Compound & Symmetry & Functional & Modulus of rigidity [GPa] & Elastic modulus [GPa] \\
\hline
TcRu & P-6m2 & DFT (r2SCAN) & 189.2 & 477 \\